First-principles data

- gaseous Ni(vtms)(CO)3⁺, doublet, cation of: tricarbonyl(vinyltrimethylsilane)nickel: ωB97X-D3(BJ) Hirshfeld charge on the Ni atom 0.16 e, Hirshfeld charge on the vinyltrimethylsilane ligand 0.27 e, Hirshfeld charge on each carbonyl ligand 0.18 e, Hirshfeld spin population on the Ni atom 0.95, Hirshfeld spin population on the vinyltrimethylsilane ligand 0.01, Hirshfeld spin population on each carbonyl ligand 0.01
- gaseous Ni(OH)(iPr-amd)⁺, quartet, cation of: (N,N'-diisopropylacetamidinato)(hydroxo)nickel: ωB97X-D3(BJ) (remark: a ground state's spin is unsure) Hirshfeld charge on the Ni atom 0.44 e, Hirshfeld charge on the hydroxo ligand -0.16 e, Hirshfeld charge on the N,N'-diisopropylacetamidinato ligand 0.72 e, Hirshfeld spin population on the Ni atom 1.62, Hirshfeld spin population on the hydroxo ligand 0.30, Hirshfeld spin population on the N,N'-diisopropylacetamidinato ligand 1.09